Computed values

formula & space group & system & functional & remark & defect formation energy [eV] \\
\hline
HfNi4Au & F-43m & neutral Ni vacancy, 24-atom cell, from the pure elements & MACE-MPA-0 (machine-learned potential) & - & 1.42 \\
OsTiSr2O6 & #225 & V_Os^{×} center, 40-atom supercell, elemental reference states & r2SCAN+D3(BJ) & doubtful & 3.33 \\
Rb2Te5 & #12 & Rb_i^{×} center, rubidium-rich, 28 atoms/cell & PBEsol+D3(BJ) & doubtful: it includes the strain energy of another functional's geometry & -0.94 \\
CrWNb2C2 & #99 & C_i^{×} center, 24-atom supercell, elemental reference states & PBEsol & - & 0.89 \\
AlTi3 & #139 & V_Ti^{×} center (site 1 of 2), titanium-rich, 36 atoms/cell & r2SCAN+rVV10 & - & 2.67 \\
SrGd2O4 & Fd-3m & neutral Gd-on-Sr antisite, 28-atom cell, from the pure elements & r2SCAN & - & 0.79 \\
LaIrZn11 & P-1 & neutral Zn vacancy (next to 1 Ir, 1 La and 12 Zn), 26-atom cell, from the pure elements & PBEsol & - & 1.18 \\
NbLi5O5 & #15 & Li_Nb^{×} center, 44-atom supercell, elemental reference states & PBEsol & - & 12.17 \\
SnAu3Sb2 & #139 & Sb_Au^{×} center (next to 5 Sb and 1 Sn), 30-atom supercell, elemental reference states & MACE-MPA-0 (machine-learned potential) & - & 0.14 \\
Pt3Hf5 & #193 & V_Hf^{×} center (5-fold site), hafnium-rich, 32 atoms/cell & HSE06 & doubtful: it includes the strain energy of another functional's geometry & 3.82 \\
Sr2CaPbS4 & P2/m & neutral Ca-on-Sr antisite (site 1 of 2), 32-atom cell, from the pure elements & r2SCAN & - & 0.03 \\
Ti4GeC2P & #187 & C_i^{×} center, 32-atom supercell, elemental reference states & HSE06 & doubtful: it includes the strain energy of another functional's geometry & 2.37 \\
RhAgTe4 & P2/m & neutral Te vacancy (4-fold site), 24-atom cell, from the pure elements & MACE-MPA-0 (machine-learned potential) & - & 1.70 \\
CdHgSeTe & P3m1 & neutral Te-on-Cd antisite (next to 4 Se), 32-atom cell, from the pure elements & LDA & doubtful: it includes the strain energy of another functional's geometry & 1.93 \\
MoTa3S7Se & #160 & N_i^{×} center, 36-atom supercell, elemental reference states & PET-MAD-S 1.6 (machine-learned potential) & doubtful: it includes the strain energy of another functional's geometry & 1.75 \\
Bi3In3Zr10 & #189 & N_i^{×} center, 32-atom supercell, elemental reference states & HSE06 & doubtful: it includes the strain energy of another functional's geometry & -3.61 \\
ordered TiPtGe0.6Si0.4 & #44 & V_Pt^{×} center (site 2 of 3), 30-atom supercell, elemental reference states & rSCAN & doubtful: it includes the strain energy of another functional's geometry & 3.49 \\
ordered In0.25Ga0.5Al0.25Sb & #115 & In_Al^{×} center, 32-atom supercell, elemental reference states & PBEsol & - & 0.14 \\
Ag8Al3 & C2/m & neutral Al vacancy (next to 12 Ag), 33-atom cell, Al-rich & r2SCAN+SOC & doubtful: it includes the strain energy of another functional's geometry & 0.83 \\
ScInAl2N4 & P3m1 & neutral N vacancy (next to 3 Al and 1 In), 32-atom cell, from the pure elements & LDA & doubtful: it includes the strain energy of another functional's geometry & 5.10 \\
GaIr2Ta & #123 & H_i^{×} center, 32-atom supercell, elemental reference states & r2SCAN+SOC & - & 0.24 \\
AlGa6YN8 & #111 & Al_Ga^{×} center (site 2 of 3), 32-atom supercell, elemental reference states & HSE06 & - & -1.76 \\
BiGaCsH & #156 & V_Cs^{×} center, 36-atom supercell, elemental reference states & r2SCAN+D4 & doubtful & 2.27 \\
ordered Cd0.5Zn1.5SnO4 & #166 & Cd_Zn^{×} center, 28-atom supercell, elemental reference states & r2SCAN & - & 0.88 \\
Ca2Pd6Sn & P-3 & neutral Ca-on-Pd antisite, 27-atom cell, from the pure elements & SevenNet-l3i5 (machine-learned potential) & - & -0.15 \\
MgCd6Se3Te4 & R3m & neutral Te vacancy (site 2 of 4), 42-atom cell, from the pure elements & r2SCAN+D4 & - & 2.82 \\
Al4Mg8Ca & #12 & Ca_Al^{×} center, 26-atom supercell, elemental reference states & r2SCAN-L & doubtful: it includes the strain energy of another functional's geometry & 0.89 \\
ordered Cd0.25Hg0.25Zn0.5Se & #6 & V_Se^{×} center (next to 2 Cd, 1 Hg and 1 Zn), 32-atom supercell, elemental reference states & r2SCAN+D4+SOC & doubtful: it includes the strain energy of another functional's geometry & 1.76 \\
VTi3Si2Ge2 & #47 & neutral vanadium-on-Ti antisite defect (site 2 of 3), 32-atom supercell, elemental reference states & PET-OMat-S (machine-learned potential) & - & 0.59 \\
ordered Cs0.5Rb0.5MgBi & #99 & V_Bi^{×} center (site 2 of 2), 48-atom supercell, elemental reference states & r2SCAN+D4 & doubtful: it includes the strain energy of another functional's geometry & 3.47 \\
Rh2MnTeO8 & #10 & V_O^{×} center (next to 1 Mn, 1 Rh and 1 Te), 24-atom supercell, elemental reference states & HSE06 & doubtful: it includes the strain energy of another functional's geometry & 2.08 \\
PdSrF6 & #148 & V_F^{×} center, 32-atom supercell, elemental reference states & WC & doubtful: it includes the strain energy of another functional's geometry & 2.61 \\